First-principles data

bare AlN(10-10), surface Al atom (bonded to 3 N, and to C of the adsorbate; level with the adsorbate-free surface's top heavy atom) beside intact adsorbed CF2, coverage 1.08 per nm²
functional: r²SCAN on r²SCAN+rVV10 geometries
remark: at best metastable, as a reacted form is lower
atoms-in-molecules (AIM) charge on Al in the ground state: 2.35 e
Al Bader charge (core-hole state, incl. hole charge): 2.51 e

α-Al2O3, C–Ga defect pair (CO–GaAl), charge +2, atom: Al with 5 O at 1.78 to 2.02 Å and 1 C at 2.05 Å, 2.0 Å from the defect
functional: r²SCAN
QTAIM atomic charge of Al in the ground state: 2.49 e
change in Al Bader charge relative to the perfect crystal: -0.03 e